Computed values

K<sub>3</sub>NpO<sub>9</sub>U<sub>2</sub> in P-3m1
functional: r2SCAN+U
nearest-neighbour Np–O distance: 2.14 Å
nearest-neighbour U–O distance: 2.15 Å
nearest-neighbour K–O distance: 3.04 Å